the reaction Mo((CH3)3CN)2(N(CH3)2)2* → Mo((CH3)3CN)2(CH3NCH2)(N(CH3)2)* + H* on Mo(321) precovered with 1.8 (CH3)3CN per nm², 1.67 nm² cell / harmonic transition-state theory on r2SCAN+rVV10//rev-vdW-DF2 (remark: the same calculation in rev-vdW-DF2 missed its lab check on clean surfaces' barriers; may be too fast, as any rise to the separated fragments isn't counted) / decadic logarithm of the reactive sticking coefficient at 300 °C in the absence of blocking by the layer 0.0
reaction Ru(hfac)2(CO)2* → Ru(hfac)2(CO)* + CO* on Ru(0001) precovered with 3.8 CO per nm², 1.59 nm² cell, hfac: hexafluoroacetylacetonate / harmonic transition-state theory on rev-vdW-DF2 (remark: this method missed its lab check on clean surfaces' barriers; any barrier to entering the layer is left out; may be too fast, as any rise to the separated fragments isn't counted) / decadic logarithm of the reactive sticking coefficient at 300 °C in the absence of blocking by the layer 0.0
loss of one O atom from adsorbed O₃ to the Rh(111) surface, leaving O₂* and O*, at a chlorine precoverage of 4.0 atoms per nm², A = 1.01 nm² / harmonic transition-state theory on optB88-vdW//rev-vdW-DF2 (remark: the same calculation in rev-vdW-DF2 missed its lab check on clean surfaces' barriers; a stray imaginary mode, so a lower structure may lie near; any barrier to entering the layer is left out; no saddle was found on the path) / decadic logarithm of the reactive sticking coefficient at 300 °C in the absence of blocking by the layer 0.0
elementary step Al(CH₃)₂Cl* → Al(CH₃)Cl* + CH₃* on NiAl(110) (Al/Ni termination) precovered with 3.2 PF₃ per nm², A = 0.94 nm² / harmonic transition-state theory on rev-vdW-DF2 (remark: this method missed its lab check on clean surfaces' barriers; may be too fast, as any rise to the separated fragments isn't counted) / decadic logarithm of the reactive sticking coefficient at 300 °C in the absence of blocking by the layer -2.1
the reaction SiH3CH3* → SiH2CH3* + H* on Si-terminated C54-TiSi2(111) precovered with 15.4 F per nm², 1.36 nm² cell / harmonic transition-state theory on RPBE//rev-vdW-DF2 (remark: the layer has a lower arrangement that the search missed; the surface itself rearranges; counts from the reactant's rearranged layer; the top may be too high, as its layer is in a higher form than the reactant's; may include a further rebuilding of the surface) / decadic logarithm of the reactive sticking coefficient at 300 °C in the absence of blocking by the layer -31.3
(CH₃)₂NNH₂* → N(CH₃)₂* + NH₂* elementary step on iridium (111) with 3.1 acac ligands per square nanometre, 1.61 nm² cell, acac: acetylacetonate / harmonic transition-state theory on rev-vdW-DF2 (remark: this method missed its lab check on clean surfaces' barriers; the layer has a lower arrangement that the search missed; the layer rearranges into a higher form than its reference, and a lower one may exist; the search may have missed a lower arrangement of the layer; any barrier to entering the layer is left out; may be too fast, as any rise to the separated fragments isn't counted) / decadic logarithm of the reactive sticking coefficient at 300 °C in the absence of blocking by the layer -4.3